Calculated properties

When a cyclo[C(CH$_2$CH$_3$)(Si)CHCHCHCH] adsorbate on IrSi(011) with Si termination (axes b < a < c) is calculated with optB88-vdW//rev-vdW-DF2 (remark: the same calculation in rev-vdW-DF2 missed its lab check), the formation energy w.r.t. CH$_4$(g) + SiH$_4$(g) + H$_2$(g) is 5.29 eV.
When CH$_2$C(O)CHC(CH$_2$)O adsorbed on the Ni(111) surface is calculated with RPBE//rev-vdW-DF2 (remark: the same calculation in rev-vdW-DF2 missed its lab check), the formation energy w.r.t. CH$_4$(g) + H$_2$O(g) + H$_2$(g) is 7.97 eV.
When CHCCHCHC(ads) on TiSi$_2$(021) (C49 structure, Si termination, a < c < b) is calculated with RPBE//rev-vdW-DF2 (remark: the same calculation in rev-vdW-DF2 missed its lab check), the reaction energy of formation from gaseous CH$_4$ and gaseous H$_2$ is 7.21 eV.
When c-C(C)CCHCHCH/Ir(111) is calculated with optB88-vdW//rev-vdW-DF2 (remark: the same calculation in rev-vdW-DF2 missed its lab check), the reaction energy of formation from gaseous CH$_4$ and gaseous H$_2$ is 6.71 eV.